compound & space group & functional & DOS within ~0.2 eV of EF [states/eV per atom] & spin polarisation in the vicinity of the Fermi level [%] & maximum local spin moment [Bohr magnetons] \\
\hline
Ir-Co-Ag compound IrCo₄Ag₃ & P3m1 & DFT (PBEsol) & 0.792 & -32.19 & 1.705 \\